ordered Ta$_{1.5}$Nb$_{0.5}$WRu in Pmm2, orthorhombic, neutral Nb-on-W antisite, 32-atom cell, chemical potentials of the pure elements by HSE06 (remark: doubtful: it includes the strain energy of another functional's geometry) -> formation enthalpy 0.15 eV
GaMgN$_3$Sn in Cc, monoclinic, neutral Ga vacancy defect, 36-atom cell, chemical potentials of the pure elements by r2SCAN+rVV10 (remark: doubtful: it includes the strain energy of another functional's geometry) -> formation enthalpy 7.74 eV
MoCrC in P3m1, neutral Cr interstitial, 27-atom cell, from the pure elements by r2SCAN+rVV10 (remark: doubtful: it includes the strain energy of another functional's geometry) -> formation enthalpy 4.86 eV
As$_4$Ca$_2$NiPd$_3$ in P$\bar{4}$m2, tetragonal, neutral Ni-on-As antisite (site 2 of 3), 30-atom cell, chemical potentials of the pure elements by r2SCAN -> formation enthalpy 0.70 eV
Fe2Al3 in I4/mmm, neutral Fe vacancy, 25-atom cell, Fe-rich by r2SCAN -> formation enthalpy 0.51 eV
SbSc$_4$Te$_3$ in I4/mmm, tetragonal, neutral Te vacancy defect (site 1 of 2), 32-atom cell, chemical potentials of the pure elements by LDA (remark: doubtful: it includes the strain energy of another functional's geometry) -> formation enthalpy 4.00 eV
GaPdSc in P$\bar{6}$m2, hexagonal, neutral Pd vacancy defect, 36-atom cell, chemical potentials of the pure elements by PBEsol (remark: doubtful) -> formation enthalpy 2.28 eV
Ru$_5$Sc$_4$W in P4/mmm, tetragonal, neutral Sc-on-W antisite, 40-atom cell, chemical potentials of the pure elements by r2SCAN+SOC (remark: doubtful: it includes the strain energy of another functional's geometry) -> formation enthalpy -1.85 eV
Fe$_6$Ga$_6$Hf in Immm, orthorhombic, neutral Ga vacancy defect (site 2 of 3), 26-atom cell, chemical potentials of the pure elements by HSE06 (remark: doubtful: it includes the strain energy of another functional's geometry) -> formation enthalpy 2.29 eV
PtSeTe in C2/m, monoclinic, neutral Te-on-Se antisite (site 2 of 2), 36-atom cell, chemical potentials of the pure elements by HSE06+D3(BJ) (remark: doubtful: it includes the strain energy of another functional's geometry) -> formation enthalpy -0.20 eV
Ta$_2$W$_3$ in R$\bar{3}$m, rhombohedral, neutral W vacancy defect (next to 4 Ta and 4 W), 35-atom cell, Ta-rich growth conditions by r2SCAN -> formation enthalpy 4.19 eV
TaMo2Si2C5 in P3m1, neutral Li interstitial, 40-atom cell, from the pure elements by PET-OMat-S (machine-learned potential) -> formation enthalpy -0.13 eV
Cu$_{13}$Pd$_2$ in P$\bar{1}$, triclinic, neutral Cu vacancy defect (site 2 of 7), 30-atom cell, Cu-rich growth conditions by BEEF-vdW (remark: doubtful: it includes the strain energy of another functional's geometry) -> formation enthalpy 0.73 eV
In8As7Sb in I-42m, neutral Sb-on-As antisite (site 2 of 3), 32-atom cell, from the pure elements by PBEsol -> formation enthalpy 0.37 eV
V6RhCo in Pm-3, neutral Co vacancy, 32-atom cell, from the pure elements by HSE06 (remark: doubtful: it includes the strain energy of another functional's geometry) -> formation enthalpy 3.68 eV
O$_8$TiVW$_2$ in P2/m, monoclinic, neutral O vacancy defect (next to 2 Ti and 1 W), 24-atom cell, chemical potentials of the pure elements by PBEsol (remark: not the ground state; doubtful) -> formation enthalpy 6.13 eV
CuIrSc$_2$ in Fm$\bar{3}$m, cubic, neutral Sc vacancy defect, 32-atom cell, chemical potentials of the pure elements by r2SCAN -> formation enthalpy 3.21 eV
magnesium carbonate in P321, trigonal, neutral Mg vacancy defect (site 1 of 2), 45-atom cell, chemical potentials of the pure elements by PBEsol -> formation enthalpy 8.78 eV
Gd2SCl4 in C2/c, neutral S-on-Cl antisite (next to 2 Gd), 28-atom cell, from the pure elements by PBEsol -> formation enthalpy 2.67 eV
AgAlY in P$\bar{6}$m2, hexagonal, neutral Y vacancy defect (site 1 of 2), 36-atom cell, chemical potentials of the pure elements by OFR2 (remark: doubtful: it includes the strain energy of another functional's geometry) -> formation enthalpy 3.01 eV
WIr7 in Fm-3m, neutral Ir vacancy (next to 12 Ir), 32-atom cell, Ir-rich by r2SCAN (remark: doubtful) -> formation enthalpy 1.85 eV
AgBi$_6$Pt in R$\bar{3}$, rhombohedral, neutral Ag vacancy defect, 32-atom cell, chemical potentials of the pure elements by r2SCAN -> formation enthalpy 0.48 eV
antimony phosphide in P$\bar{1}$, triclinic, neutral P-on-Sb antisite, 36-atom cell, P-rich growth conditions by LDA (remark: doubtful: it includes the strain energy of another functional's geometry) -> formation enthalpy 0.46 eV
AsCuGeSe in R3m, rhombohedral, neutral Se self-interstitial, 28-atom cell, chemical potentials of the pure elements by HSE06 (remark: doubtful: it includes the strain energy of another functional's geometry) -> formation enthalpy 2.69 eV
Ta2Ru3Co3 in P4mm, neutral Ru-on-Co antisite (next to 4 Co, 4 Ru and 4 Ta), 32-atom cell, from the pure elements by PBEsol -> formation enthalpy 0.16 eV
Au$_2$BaO$_2$ in I4$_1$/amd, tetragonal, neutral O vacancy defect, 30-atom cell, chemical potentials of the pure elements by r2SCAN -> formation enthalpy 2.08 eV
ordered Si$_{1.5}$Ge$_{0.5}$C in P$\bar{4}$m2, tetragonal, neutral Ge vacancy defect, 48-atom cell, chemical potentials of the pure elements by r2SCAN (remark: doubtful) -> formation enthalpy -1.40 eV
BiHf$_2$InPt$_2$ in I$\bar{4}$2d, tetragonal, neutral Bi-on-Hf antisite, 24-atom cell, chemical potentials of the pure elements by LDA (remark: doubtful: it includes the strain energy of another functional's geometry) -> formation enthalpy 2.19 eV
zirconium carbosulfide MAX phase in P6$_3$/mmc, hexagonal, neutral Zr vacancy defect, 32-atom cell, chemical potentials of the pure elements by PBEsol -> formation enthalpy 5.16 eV
Al$_2$RuSc$_3$ in P4/mmm, tetragonal, neutral Sc-on-Al antisite, 24-atom cell, chemical potentials of the pure elements by WC (remark: doubtful: it includes the strain energy of another functional's geometry) -> formation enthalpy 1.48 eV
OScY$_3$ in Pm$\bar{3}$m, cubic, neutral Sc vacancy defect, 35-atom cell, chemical potentials of the pure elements by SevenNet-0 (machine-learned potential) -> formation enthalpy 0.39 eV
I$_4$In$_2$RbTl in P2/m, monoclinic, neutral I vacancy defect (next to 3 In, 1 Rb and 2 Tl), 32-atom cell, chemical potentials of the pure elements by LDA (remark: doubtful: it includes the strain energy of another functional's geometry) -> formation enthalpy 3.57 eV